DFT results

CdCaCs2I6 in P-3m1 / r2SCAN+rVV10 / m_e* (∥ ab): 0.38 m_e / electron m* (∥ c): 9.3 m_e
GeSeS in Pmm2 / r2SCAN+rVV10 / electron effective mass along [100]: 0.20 m_e / electron m* (∥ c): 0.33 m_e / effective electron mass in the b direction: 0.42 m_e
fergusonite gadolinium niobate / r²SCAN / m_e* at 12° from c: 1.4 m_e / m_n* at 12° to the bc-plane normal: 2.2 m_e / effective electron mass in the b direction: 3.9 m_e
NaKRbCl3 in P2_1/m / r2SCAN+rVV10 / effective electron mass in the b direction: 0.44 m_e / m_e* at 17° from c: 0.45 m_e / m_n* at 17° to the bc-plane normal: 0.46 m_e
Bi2MgO4 in P42/mbc / r²SCAN / m_e* (∥ ab): 3.9 m_e / electron m* (∥ c): 0.58 m_e
BeCu2GeS4 in I-42m / r²SCAN / m_e* (∥ ab): 0.37 m_e / electron m* (∥ c): 1.1 m_e
Rb2VBr4Cl2 in I4/mmm / r2SCAN+U+rVV10 / m_e* (∥ ab): 3.8 m_e / electron m* (∥ c): 2.6 m_e
BaV2O10P2 in P2_1/c / r2SCAN+U / electron m* at 17° relative to [101]: 15 m_e / effective electron mass in the b direction: 24 m_e
CrBaTeO6 in C2 / r²SCAN / electron m* at 7° relative to [101]: 8.6 m_e
Ga2MnCl8 in C2/m / r2SCAN+U+rVV10 / m_n* at 8° to the bc-plane normal: 0.53 m_e / m_e* at 8° from c: 0.77 m_e / effective electron mass in the b direction: 0.82 m_e
RuRb2Br2Cl4 in I4/mmm / r2SCAN+rVV10 / m_e* (∥ ab): 3.6 m_e / electron m* (∥ c): 3.1 m_e
C2H6CuISe in P2_1/c / r2SCAN+rVV10 / m_e* (15° from [100]): 0.54 m_e / effective electron mass in the b direction: 1.1 m_e / effective electron mass at 15° to the ab-plane normal: 3.1 m_e